DFT results

HfOSe (P213), As on Se's site; the study of a defect (r2SCAN, along one configuration coordinate); FWHM of the defect emission band at 300 K: 0.37 eV; Huang-Rhys factor of the defect: 9.8
Sn<sub>2</sub>SiSe<sub>4</sub>(210) surface (P2<sub>1</sub>2<sub>1</sub>2<sub>1</sub>); r2SCAN+rVV10; E<sub>surf</sub>: 0.26 J/m2
titanium pyrophosphate (R3); r2SCAN+U+rVV10; magnetization M: 0.00 Bohr magnetons per atom
RhCuAs (Pnma); hybrid DFT (HSE06); formation energy: -0.36 eV atom⁻¹
La<sub>5</sub>CSb<sub>3</sub> (P6<sub>3</sub>/mcm); DFT (r2SCAN); formation energy: -1.12 eV atom⁻¹
CeZr<sub>6</sub>Sn<sub>16</sub>TcO<sub>48</sub> (C2/m); DFT (r2SCAN) (remark: the magnetic order is undecided); largest site-resolved magnetic moment: 1.84 μB; saturation magnetization: 0.04 T; energy by which FM order is favored over the best competing order: 0.0 meV per magnetic atom
Sr4MgV3O13 (P-1); r2SCAN+U; formation energy: -2.89 eV atom⁻¹
Lu<sub>16</sub>Zr<sub>15</sub>PO<sub>55</sub>N (Pm); DFT (r2SCAN); magnetization M: 0.00 Bohr magnetons per atom
Pt<sub>2</sub>CuAg (R-3m); DFT (r2SCAN); magnetization M: 0.00 Bohr magnetons per atom
SrPa2O6 (Immm); DFT (r2SCAN); calculated band-gap energy: 3.24 eV
Ni<sub>2</sub>InSb (P-6m2); r2SCAN+rVV10; density: 8.70 g cm⁻³; energy above the lowest-energy combination of other phases: 41 meV per atom; cohesive energy E<sub>c</sub>: 4.00 eV atom⁻¹; density of states at the Fermi level: 0.49 per eV per atom
Be<sub>3</sub>TeSe<sub>2</sub> (P3m1); DD-r2SCANH with spin-orbit coupling; difference between the lowest direct and fundamental band gaps (E<sub>dir</sub> − E<sub>g</sub>) in DD-r2SCANH: 1.17 eV